{"formula": "Au2Cd2Pb", "sg": "I4/mmm", "xc": "r2SCAN", "atomic volume [Å^3/atom]": 21.8}